Cs2PbCl2At2 (I4/mmm), (100) surface, 14.1 Å film by GGA-PBEsol → E<sub>surf</sub> 0.13 J m⁻²
RhZnSn(110) surface (#216), t<sub>film</sub> = 6.4 Å by GGA-PBEsol → E<sub>surf</sub> 1.19 J m⁻²
TaCoAl<sub>2</sub>(110) surface (#123), t<sub>film</sub> = 6.0 Å by PET-OMat-S (machine-learned potential) → E<sub>surf</sub> 2.02 J m⁻²
TiRu2Pt2Al3 (P4mm), (110) surface, 6.5 Å film by GGA-PBEsol → E<sub>surf</sub> 1.92 J m⁻²
Hf<sub>2</sub>TiMoN<sub>2</sub>(010) surface (#38), t<sub>film</sub> = 3.7 Å by TM (remark: doubtful: it includes the strain energy of another functional's geometry) → E<sub>surf</sub> 2.97 J m⁻²
ordered In<sub>0.6</sub>Ga<sub>0.4</sub>Te(110) surface (#139), t<sub>film</sub> = 12.1 Å by HSEsol (remark: doubtful: it includes the strain energy of another functional's geometry) → E<sub>surf</sub> 0.27 J m⁻²
Pt3Cu (R-3m), (10-10) surface, 5.5 Å film by HSE (remark: doubtful: it includes the strain energy of another functional's geometry) → E<sub>surf</sub> 1.97 J m⁻²
MnCo(100) surface (#51), t<sub>film</sub> = 5.8 Å by CHGNet 0.3.0 (machine-learned potential) → E<sub>surf</sub> 1.38 J m⁻²
Ir2Si (Pnma), (001) surface, 3.8 Å film by N12 → E<sub>surf</sub> 2.54 J m⁻²
RuPt4Pd (P4/mmm), (110) surface, 7.7 Å film by r2SCAN+D3(BJ) → E<sub>surf</sub> 2.73 J m⁻²
MgZrN<sub>2</sub>(001) surface (#62), t<sub>film</sub> = 11.1 Å by GGA-PBEsol → E<sub>surf</sub> 1.52 J m⁻²
TiPtSi<sub>2</sub>(100) surface (#31), t<sub>film</sub> = 10.0 Å by HSE (remark: doubtful: it includes the strain energy of another functional's geometry) → E<sub>surf</sub> 1.11 J m⁻²
Al<sub>4</sub>NP<sub>3</sub>(11-20) surface (#160), t<sub>film</sub> = 9.2 Å by optB88-vdW (remark: doubtful: it includes the strain energy of another functional's geometry) → E<sub>surf</sub> 0.72 J m⁻²
ordered ScTe<sub>0.5</sub>Se<sub>0.5</sub>(11-20) surface (#187), t<sub>film</sub> = 9.7 Å by r2SCAN+SOC (remark: doubtful: it includes the strain energy of another functional's geometry) → E<sub>surf</sub> 0.80 J m⁻²
YAlSi(110) surface (#109), t<sub>film</sub> = 5.7 Å by HSE (remark: doubtful: it includes the strain energy of another functional's geometry) → E<sub>surf</sub> 1.19 J m⁻²
ZnBi<sub>2</sub>O<sub>6</sub>(11-20) surface (#162), t<sub>film</sub> = 8.2 Å by LDA (remark: doubtful: it includes the strain energy of another functional's geometry) → E<sub>surf</sub> 1.08 J m⁻²